{"compound": "single NbOI2-type layer of TaOClBr placed with Cl at the top and Br at the bottom", "system": "in a form with no polar shift, on the polar form's lattice", "method": "r²SCAN+rVV10", "remark": "not checked against measurements; it has no polar well", "energy relative to the polar phase [meV per 8-atom cell]": 0.0}